Computed values

crystal & case & theory & remark & result \\
\hline
H2 (one molecule) on hexagonal bilayer SiO2 (free-standing, no defects) & at the top of the permeation barrier & HSE06-D3(BJ) on r2SCAN+rVV10 geometries & - & calculated band gap at Γ for a periodic sheet of 84 atoms 7.38 eV \\
otherwise H-covered GaN(0001) & reaction CH3* + H* → CH2* + H2(g) (elimination from an adsorbed fragment; the group's H leaves with the other site's H) at two neighbouring top atoms (Ga-CH3 and Ga-H), H on three top atoms in four, 1.05 nm² cell & transition-state theory on rev-vdW-DF2//r2SCAN+rVV10 & not checked against measurements & lg(k/s⁻¹) at 700 °C 0.3; lg(k/s⁻¹) at 900 °C 2.3; lg(k/s⁻¹) at 1100 °C 3.7 \\
N at the Σ5 (310)[001] symmetric tilt grain boundary in bcc Mo & one solute atom per 0.78 nm² & DFT (PBEsol) & the same calculation in r2SCAN missed its lab check & solute binding energy at the most stable site relative to an interstitial site in bulk Mo, negative if bound -1.90 eV \\
clean amorphous InGaZnO4 surface & Sn atom (bonded to 4 N, and to 2 O of the surface) of intact adsorbed Sn(NMe2)4, adsorbed at an areal density of 0.86/nm² & HSE06 ΔSCF on r2SCAN+rVV10 geometries & not checked against measurements; one small patch, and a learned potential made the glass & core-level Sn 3d5/2 binding-energy shift (relative to Sn bonded to 4 N in gaseous Sn(NMe2)4) 1.09 eV \\
gaseous SiClBr2 & name: dibromochlorosilyl radical & B2GP-PLYP-D3(BJ)//ωB97X-D3(BJ) & not checked against measurements & vertical ionization energy 8.79 eV; vertical electron affinity 2.01 eV; electron affinity E(optimized neutral) − E(optimized anion) 2.99 eV; negative-ion vertical detachment energy 3.73 eV \\
gaseous [Y(iPr)3]2 & - & PBE0-D3(BJ) & - & shortest Y-C bond length (center to ligand) 2.356 Å; max. Y-C bond length (central atom to ligand) 2.919 Å; q_IAO of the central Y 1.11 e; atoms-in-molecules (AIM) charge of the central Y atom 1.95 e; distance between the two central atoms 3.123 Å \\
an adlayer of atomic N on Si-terminated NbSi2(10-12) & 1.53 nm² cell & rev-vdW-DF2 & - & Φ at 0.7 adsorbates per nm² 4.94 eV; layer-averaged Bader charge of the adsorbates at a surface density of 0.7 nm⁻² -1.66 e \\
amorphous ternary oxide containing gallium and zinc in a mole ratio of 1 to 2 & H atom (neighbours Ga at 1.54 Å (which has 3 O); nearest O at 2.71 and 2.90 Å) at an O vacancy holding one H (charge +1; as H on metal; the missing O was bonded to 2 Ga and 2 Zn; nearest metals Ga at 1.7 Å, Zn at 2.5 Å, Zn at 2.7 Å, Zn at 3.4 Å and Ga at 3.6 Å) & LAK on r2SCAN geometries & such values missed their lab check, which had only other elements; a learned potential made the glass; includes a lasting rearrangement of the glass & quadrupolar coupling C_Q(²H) 0.087 MHz; asymmetry ηQ of the quadrupole coupling tensor 0.05 \\